Sc on Ga's site in CuAu-ordered GaAlAs2 in P-4m2 (an ordered alloy) was studied in HSE06 hybrid DFT, where its dNN(Sc–As) at q = 0 equals 2.60 Å and its off-centre displacement of the Sc atom at charge 0 equals 0.03 Å.
Within LAK + defect scattering theory, the Ta_{Si} defect in CoSi₂ (cobalt disilicide) in Fm3̄m (remark: not checked against measurements) is found to have a residual resistivity increase per at.% of defects, dilute limit of 10.4 μΩ cm per at.%.
Within r2SCAN+rVV10, HfO₂:Mg (3.12 cat%) in the monoclinic P21/c phase with compensating V_O on 1.56% of sites (-3% biaxial strain relative to the polar phase's (111) plane, lowest-energy orientation for this phase, one Hf₃₁MgO₆₃ SQS cell) (remark: the monoclinic phase is strongly distorted) is found to have a density ρ of 10.119 g cm⁻³ and an effective polar phonon wavenumber of 315 cm⁻¹.
gaseous H2Se⁺ (doublet, cation of: hydrogen selenide) was studied in ωB97X-D3(BJ), where its r(Se-H) (center to ligand) equals 1.479 Å and its H–Se–H valence angle equals 92 degrees.
Within r2SCAN+rVV10, the reaction Ti* + 4 Hhfac(g) → Ti vacancy holding 4 H + Ti(hfac)4(g) at a top Ti atom (originally bonded to 5 O) on (110)-oriented rutile TiO₂ with a bare surface (cell area 1.15 nm²) (remark: this method missed its lab check on which materials etch; sensitive to the slab's thickness) is found to have a ΔE_overall per atom removed of -1.92 eV.
The Cᵢ defect in Al3 Ni2 in P3̄m1 (most stable position, C coordination: 1 Ni + 4 Al, C precursor: CH₄, by-product: H₂) was studied in r2SCAN meta-GGA (remark: not checked against measurements), where its solution energy without ZPE correction equals 4.25 eV and its heat of solution with zero-point correction equals 3.68 eV.
Within r2SCAN ΔSCF, a Ga atom (neighbours O at 1.83, 1.86 and 1.93 Å; H at 1.58 Å; nearest metal Zn at 2.98 Å; 1.58 Å from the defect) at interstitial H (charge -1; as H on metal; nearest metals Ga at 1.6 Å, In at 2.2 Å, Zn at 3.2 Å, Zn at 3.3 Å and Zn at 3.3 Å) in amorphous mixed oxide of indium, gallium and zinc in the atomic proportions 3:1:2 (remark: not checked against measurements; a learned potential made the glass; usually not the lowest form at this charge; without the cell's charged background, about 0.2 eV higher per unit of positive charge) is found to have a XPS chemical shift ΔEb of the Ga 2p level relative to its mean in the defect-free film of -0.31 eV.
A Ga atom (bonded to 4 O; 3.86 Å from the defect) at an O vacancy (charge 0; the missing O was bonded to 1 In, 1 Ga and 1 Zn; nearest metals Zn at 2.2 Å, In at 2.2 Å, Ga at 2.6 Å, Zn at 3.2 Å and Zn at 3.3 Å) in underdense amorphous InGaZnO₄ of density 5.53 g/cm³ was studied in r2SCAN meta-GGA (remark: not checked against measurements; a learned potential made the glass; it may ionize in a larger cell; with the core hole its sign may differ), where its initial-state chemical shift of the Ga 1s binding energy from its mean in the defect-free film equals 0.61 eV and its Ga 1s binding energy shift without final-state effects, relative to the same atom in the absence of the defect equals 0.47 eV.
Within ωB97M-V//r2SCAN+rVV10, the ligand transfer F* + SiCl2(CH3)2 → Cl* + SiFCl(CH3)2, which hands Cl to a top Al atom (originally bonded to 5 F) on α-AlF₃(011̄2), five-coordinated site (cell area 1.92 nm²) (remark: not checked against measurements; the ligand ends on another atom) is found to have a reaction energy from the separated reactants to the separated products of -0.14 eV and a ΔE_des of the gaseous product of 1.07 eV.
Within HSE06 on r2SCAN geometries, an O atom (bonded to 3 In and 1 Ga; 2.50 Å from the defect) at interstitial H (charge +1; as a hydroxyl; nearest metals Ga at 2.4 Å, Zn at 2.5 Å, In at 2.5 Å, Zn at 2.7 Å and In at 2.7 Å) in amorphous mixed oxide of indium, gallium and zinc in the atomic proportions 4:2:3 (remark: such values missed their lab check; a learned potential made the glass; the sign means little, as η is near 1) is found to have a ¹⁷O quadrupolar coupling constant C_Q of -3.08 MHz.
the surface reaction C₂H₂(ads) → CHC(ads) + H(ads) on NiAl(110) (Al/Ni termination, Al precoverage 12.8 nm⁻²) (A = 0.94 nm²) was studied in r2SCAN+rVV10//rev-vdW-DF2 (remark: the same calculation in rev-vdW-DF2 missed its lab check on clean surfaces' barriers; the barrier may be too high, as the path starts above the reactants' lowest state), where its barrier height from the adsorbed reactant to the transition state equals 1.64 eV, its ETS − E(gas-phase reactant) equals -0.56 eV and its transition-state destabilisation relative to the clean surface, both energies referenced to the gas (positive = less stable) equals 0.40 eV.
The reaction MoF6 → MoF5* + F* (opening one of the surface's Si-N bonds) on amorphous Si₃N₄ bearing 4.3 fluorine atoms and 4.3 NH groups per square nanometer (supercell area of 1.16 nm²) was studied in optB88-vdW//r2SCAN+rVV10 (remark: not checked against measurements; its edge-sharing tetrahedra may be unusually reactive; one patch of a glass that a learned potential made; the slab has a lower form), where its energy change of reaction from isolated reactants to adsorbed products equals -1.14 eV.
Within TASK, N-decorated O vacancy near the interface of amorphous Al₂O₃ on amorphous InGa₃Zn₂O₈ (0.8 Å into the a-InGa₃Zn₂O₈ from interface 2) (remark: one site in one model; a metastable level in HSE06; the glass itself may hold the carrier; includes a wider rearrangement of the stack; the same calculation in HSE06 missed its lab check) is found to have an E(+3/+2) − EV, with EV of amorphous InGa₃Zn₂O₈ of 0.38 eV and an E(+2/+1) − EV, with EV of amorphous InGa₃Zn₂O₈ of 0.19 eV.
Within r2SCAN+rVV10, HfO₂ in space group Pca2₁ (No. 29) (film orientation (001), biaxial strain -1%, switching mode uniform, path via Pbcm with O through the cation planes) (remark: this method missed its lab check; real films switch at far lower fields) is found to have an intrinsic coercive field from the maximum slope of the switching path, forward of 18.1 MV/cm and an intrinsic coercive field for backward switching, from the steepest slope of the energy path of 18.1 MV/cm.
Within ωB97M-V//r2SCAN+rVV10, α-cristobalite SiO₂(101) (4.9 single silanols per nm²) with adsorbed O₂ (molecular adsorbate, areal density 0.61 nm⁻²) (remark: the same calculation in r2SCAN+rVV10 missed its lab check) is found to have an adsorption energy E_ads (negative = exothermic) of -0.14 eV.
CHCHCHCHCCH on Al-terminated θ-CuAl₂(001) was studied in rev-vdW-DF2, where its d(C_ads–Al_surf), shortest equals 1.94 Å and its length of the longest C-C bond within the adsorbed species equals 1.53 Å.
H/Rh(110) (fcc) with one H adatom per cell (lateral cell area of 123 Å²) was studied in LAK + Boltzmann transport (remark: the same calculation in r2SCAN missed its lab check), where its diffusivity of surface scattering, 1 - p (0 if perfectly specular) equals 0.540, its surface-scattering contribution to the resistivity–thickness product per surface, thick-film limit, averaged over current directions equals 3.21 μΩ cm nm, its thickness-normalized surface resistivity contribution, Δρ·t per surface, thick film, [11̄0] current direction equals 2.58 μΩ cm nm, its thickness-normalized surface resistivity contribution, Δρ·t per surface, thick film, [001] current direction equals 3.84 μΩ cm nm, its diffuse surface scattering cross section per defect equals 2.1 Å² and its excess ρ·t over the clean surface for a normalized defect density of 1 nm⁻² equals 0.12 μΩ cm nm.
Gd-doped polar orthorhombic HfO₂ (Pca2₁) with Gd on 12.5% of cation sites and charge-compensating vacancies on 3.12% of O sites ((001)-oriented film, ε = 0% (biaxial), one Hf₂₈Gd₄O₆₂ special quasirandom structure, monodomain, x1 along the long cell axis, x3 along P referenced to fluorite) was studied in r2SCAN+rVV10 (remark: not checked against measurements), where its piezoelectric tensor element e33 equals -0.87 C/m², its piezoelectric tensor element e31 equals -0.34 C/m², its piezoelectric tensor element e32 equals -1.09 C/m², its piezoelectric tensor element e15 equals 0.18 C/m² and its piezoelectric tensor element e24 equals 0.63 C/m².
The removal of one surface atom as Al(g) on I adsorbed on clean Al(111), coverage 1.2 nm⁻² (cell area 0.83 nm²) was studied in RPBE//r2SCAN+rVV10 (remark: not checked against measurements; an upper bound), where its ΔE_rem (minimum over sites found, any ligands supplied by the surface) equals 3.52 eV.
a supported Ag_2 cluster on a graphene sheet (most stable structure that is 3D or stands on the surface) was studied in r2SCAN+rVV10, where its minimum intra-cluster Ag-Ag bond length equals 2.52 Å, its shortest bond length to surface C equals 2.48 Å, its Q_Bader of the cluster equals -0.02 e, its Hirshfeld net spin population N↑ − N↓ of the cluster equals 0.0 μB and its E_adh, frozen free-cluster reference (positive = bound) equals 0.55 eV.
the Al_Hf–V_O complex at the head-to-tail 90° (011) domain wall in orthorhombic Pca21 HfO₂ (a twin that exchanges b and c, by the operation (a,c,b), charge +1, defect at (0, 0, 0) and (0.25, -0.25, -0.25) of the non-polar parent's cell, 3-fold O site, one defect per 74 Å² of wall) was studied in PBEsol on r2SCAN+rVV10 geometries (remark: not checked against measurements; the periodic cell distorts the wall's potential step; uncorrected for its images' field, which can attract the wall), where its abs(ΔE) between the two domains equals 0.000 eV.
Within B2GP-PLYP-D3(BJ)//ωB97X-D3(BJ), the gas-phase dissociative ionization e⁻ + WOF4(OMe2) → WOF3(OMe2) + F⁺ + 2 e⁻ (remark: not checked against measurements) is found to have a thermochemical threshold at 0 K of 22.56 eV.
Within r2SCAN meta-GGA, a Zn atom (bonded to 4 O; 3.92 Å from the defect) at interstitial H (charge -1; as H on metal; nearest metals In at 1.9 Å, In at 2.0 Å, Zn at 3.1 Å, Zn at 3.2 Å and In at 3.3 Å) in amorphous mixed oxide of indium, gallium and zinc in the atomic proportions 2:1:2 (remark: not checked against measurements; a learned potential made the glass; the structure isn't a minimum in HSE06; usually not the lowest form at this charge; without the cell's charged background, about 0.2 eV higher per unit of positive charge; with the core hole its sign may differ) is found to have an initial-state chemical shift of the Zn 1s binding energy from its mean in the defect-free film of 0.12 eV and a Zn 1s binding energy shift without final-state effects, relative to the same atom in the absence of the defect of 0.11 eV.
Within TASK, Si dangling bond back-bonded to one Ge, one O and one Si near the interface of HfO₂/SiO₂ on Si₀.₅Ge₀.₅(001) pseudomorphically strained to Si (0.6 Å into the Si₀.₅Ge₀.₅ from interface 1, its upper (001) face against SiO₂) (remark: one site in one model; one charge is only metastable; the same calculation in HSE06 failed its lab check on Si and SiC) is found to have an E(+1/0) − EV, with EV of Si₀.₅Ge₀.₅ of -0.22 eV and an E(0/-1) − EV, with EV of Si₀.₅Ge₀.₅ of 0.80 eV.
Cu(100) was studied in r2SCAN+rVV10, where its work function equals 4.60 eV.
the reaction Al(Me-amd)Cl* → Al(Me-amd)* + Cl* on Al/Rh-terminated RhAl(110) (Me-amd: N,N'-dimethylacetamidinate) was studied in optB88-vdW//rev-vdW-DF2 (remark: this method puts whole depositions too far uphill), where its reaction energy at infinite separation of the adsorbed species equals 0.19 eV.
Within ωB97X-D3(BJ), gaseous BaI (name: barium monoiodide) (remark: the neutral has a lower form) is found to have a charge on the Ba atom from Hirshfeld population analysis (HPA) of 0.40 e, a charge on the I atom from Hirshfeld population analysis (HPA) of -0.40 e, a Ba Hirshfeld spin population of 0.97 and an I Hirshfeld spin population of 0.03.
gaseous HfCpBr3⁺ (doublet, cation of: tribromo(cyclopentadienyl)hafnium) was studied in ωB97X-D3(BJ), where its lowest Hirshfeld spin population among the bromine atoms equals 0.02 and its highest Hirshfeld atomic spin density on any Br atom equals 0.23.
Within r2SCAN+rVV10//rev-vdW-DF2, the surface reaction AlH(Me-amd)(ads) → AlH(ads) + Me-amd(ads) on Al/Sc-terminated Al₃Sc(111) (Me-amd: N,N'-dimethylacetamidinate) (remark: the same calculation in rev-vdW-DF2 missed its lab check; DFT didn't follow the whole path) is found to have a barrier height from the adsorbed reactant to the transition state of 0.66 eV.
Within PBE0-D3(BJ)//ωB97X-D3(BJ), e + ClF → Cl+ + F- + e (ion-pair production, gas phase) (remark: not checked against measurements) is found to have a thermochemical threshold at 0 K of 12.30 eV.
gaseous Ru(O2CH)2⁺ (quartet, cation of: bis(formato)ruthenium) was studied in ωB97X-D3(BJ), where its r(Ru-O) (center to ligand) equals 2.012 Å, its smallest ∠(O–Ru–O) equals 64 degrees and its largest O–Ru–O bond angle equals 180 degrees.
an O vacancy with added NH near the a-SiO₂/a-InGaZnO₄ interface (1.3 Å into the a-InGaZnO₄ from interface 1) was studied in r2SCAN meta-GGA (remark: one site in one model; not checked against measurements), where its binding energy (positive if bound) relative to a free NH radical, charge 0 before and after equals 4.94 eV.